Simulation summary

clean TiN(100) surface, reaction Mo(CO)6 → Mo(CO)5* + CO* at a full inhibitor layer of methanesulfonic acid (bound by MeSO3H → CH3SO3* + ½ H2; 5.6 per nm²), less one molecule per cell,, 1.78 nm² supercell; r²SCAN+rVV10 (remark: not checked against measurements; a surface atom is drawn up, over an unknown barrier; from a constrained structure, not a true saddle; its electronic state is in doubt); TS energy relative to separated reactants 3.25 eV; activation energy from the adsorbed state 4.10 eV; ΔE_TS, inhibited minus uninhibited surface, each at its best site 4.33 eV
amorphous Al2O3 surface bearing 7.2 OH groups per nm², reaction [C6H6N]* + InMe3 → Me* + [C6H6N]InMe2 (InMe3 = trimethylindium) at a full inhibitor layer of aniline (bound by aniline + OH* → C6H6N* + H2O; 4.5 per nm²), 1.11 nm² supercell; r²SCAN+rVV10 (remark: not checked against measurements; one patch of a glass that a learned potential made; the slab has a lower form); TS energy relative to separated reactants 1.49 eV; activation energy from the adsorbed state 2.01 eV; reaction energy with the products still adsorbed, referenced to the separated reactants 1.36 eV; ΔE, separated reactants → separated products 2.09 eV
Ru(0001) (clean surface), reaction [C4H9S]* + TiBr4 → Br* + [C4H9S]TiBr3 at a full inhibitor layer of butanethiol (bound by BuSH → C4H9S* + ½ H2; 5.7 per nm²), less one molecule per cell,, 1.57 nm² supercell; rev-vdW-DF2//r²SCAN+rVV10 (remark: not checked against measurements; from a constrained structure, not a true saddle; the products lie above the transition state; the top may be a constrained point on the way into the layer); TS energy relative to separated reactants 0.14 eV
W(110) (clean surface), reaction Mo(CO)6 → Mo(CO)5* + CO* at a full inhibitor layer of 1-octanethiol (bound by OctSH → C8H17S* + ½ H2; 6.1 per nm²), 1.48 nm² supercell; rev-vdW-DF2//r²SCAN+rVV10 (remark: not checked against measurements; the inhibitors move aside, over an unknown barrier; the top may be a constrained point on the way into the layer); TS energy relative to separated reactants 5.17 eV; ΔE_TS, inhibited minus uninhibited surface, each at its best site 10.01 eV
(001)-oriented monoclinic HfO2 with an aminated surface of 3.8 NH2 bridges and 3.8 OH bridges per nm², reaction N-H* + MoO2Cl2 → N-MoO2Cl* + HCl at a full inhibitor layer of aniline (bound by aniline + NH2* → C6H6N* + NH3; 3.8 per nm²), less one molecule per cell,, 1.06 nm² supercell; optB88-vdW//r²SCAN+rVV10 (remark: not checked against measurements; an unconfirmed saddle; the slab has a lower form); TS energy relative to separated reactants -0.47 eV; activation energy from the adsorbed state 0.92 eV; ΔE_TS, inhibited minus uninhibited surface, each at its best site 0.10 eV
bare Cu(100), reaction Ru(tmm)(CO)3 → Ru(tmm)(CO)2* + CO* (Ru(tmm)(CO)3 = tricarbonyl(trimethylenemethane)ruthenium), 1.01 nm² cell; RPBE//r²SCAN+rVV10 (remark: r2SCAN+rVV10 missed its lab check on barriers; a higher saddle may lie on the way); TS energy relative to separated reactants 1.54 eV
Mo(110) (clean surface), reaction HfCp2Me2 → HfC6H8* + C5H5* + CH3* (in which further bonds part too; HfCp2Me2 = bis(cyclopentadienyl)dimethylhafnium), 1.12 nm² supercell; RPBE//r²SCAN+rVV10 (remark: r2SCAN+rVV10 missed its lab check on barriers; a higher saddle may lie on the way; other bonds change too; the saddle covers only part of the step); TS energy relative to separated reactants 0.88 eV; largest barrier from any local minimum along the path 0.39 eV
wurtzite CoO(0001) with 5.7 bridging OH per nm² (a model of native cobalt oxide), reaction MoCl5 → MoCl4* + Cl* at a full inhibitor layer of 3-hexyne (bound by hexyne + H* → C6H11*; 2.8 per nm²), 1.40 nm² supercell; r²SCAN+rVV10 (remark: not checked against measurements; from a constrained structure, not a true saddle; its electronic state is in doubt); TS energy relative to separated reactants 0.25 eV; ΔE_TS, inhibited minus uninhibited surface, each at its best site 4.33 eV
amorphous SiO2 with 4.1 OH per nm², reaction O-H* + Ru(tmm)(CO)3 → O-Ru(CO)3(tmm·H)* (Ru(tmm)(CO)3 = tricarbonyl(trimethylenemethane)ruthenium) at a full inhibitor layer of phenylphosphonic acid (bound by PhPO3H2 + OH* → PC6H6O3* + H2O; 3.4 per nm²), 1.45 nm² cell; optB88-vdW//r²SCAN+rVV10 (remark: not checked against measurements; a surface atom is drawn up, over an unknown barrier; from a constrained structure, not a true saddle; one patch of a glass that a learned potential made; the slab has a lower form); TS energy relative to separated reactants 4.12 eV; activation energy from the adsorbed state 4.87 eV; ΔE_TS, inhibited minus uninhibited surface, each at its best site 4.22 eV
GaN(0001), with OH on three in four of the top Ga atoms and H2O on the rest, reaction O-H* + Hf(NMe2)4 → O-Hf(NMe2)3* + HNMe2 (with further changes of bonds; Hf(NMe2)4 = tetrakis(dimethylamido)hafnium), 1.05 nm² cell; optB88-vdW//r²SCAN+rVV10 (remark: r2SCAN+rVV10 missed its lab check on barriers; a lower path may exist; the polar slab has an unscreened field; the slab has a lower form); TS energy relative to separated reactants -0.84 eV
amorphous InGaZnO4 with 6.9 OH per nm², reaction Hf(NEtMe)4 → Hf(NEtMe)3* + NEtMe* (Hf(NEtMe)4 = tetrakis(ethylmethylamido)hafnium), 2.33 nm² cell; rev-vdW-DF2//r²SCAN+rVV10 (remark: r2SCAN+rVV10 missed its lab check on barriers; a higher saddle may lie on the way; a lower path may exist; one patch of a glass that a learned potential made; the slab has a lower form); TS energy relative to separated reactants -1.00 eV
Co(0001) (clean surface), reaction Ru(cymene)(chd) → Ru(cymene)* + chd* (Ru(cymene)(chd) = (1,3-cyclohexadiene)(p-cymene)ruthenium), 1.47 nm² supercell; RPBE//r²SCAN+rVV10 (remark: r2SCAN+rVV10 missed its lab check on barriers); TS energy relative to separated reactants 2.12 eV
amorphous MoO3, OH coverage 4.1 nm⁻² (native MoOx model), reaction [C4H10O3P]* + Ru(tmm)(CO)3 → [C4H10O3P]Ru(tmm)(CO)2* + CO (Ru(tmm)(CO)3 = tricarbonyl(trimethylenemethane)ruthenium) at a full inhibitor layer of butylphosphonic acid (bound by BuPO3H2 + OH* → PC4H10O3* + H2O; 3.4 per nm²), 1.46 nm² supercell; HSE06-D3(BJ)//r²SCAN+rVV10 (remark: not checked against measurements; an unconfirmed saddle; one patch of a glass that a learned potential made); TS energy relative to separated reactants 1.36 eV; activation energy from the adsorbed state 1.88 eV
bare cubic TaN(100), distorted, reaction [C2H5O]* + Hf(NMe2)4 → NMe2* + [C2H5O]Hf(NMe2)3 (Hf(NMe2)4 = tetrakis(dimethylamido)hafnium) at a full inhibitor layer of ethanol (bound by EtOH → C2H5O* + ½ H2; 7.8 per nm²), 1.54 nm² supercell; optB88-vdW//r²SCAN+rVV10 (remark: not checked against measurements; a structure isn't fully relaxed; a surface atom is drawn up, over an unknown barrier; from a constrained structure, not a true saddle; its electronic state is in doubt; the ideal slab's distortion is peculiar to this cell); TS energy relative to separated reactants 3.44 eV; activation energy from the adsorbed state 4.22 eV